Computed values

Sc5GaTe4 [I4/m], at p = 0.5 GPa / PET-OMat-S (machine-learned potential) / V/N: 25 Å^3/atom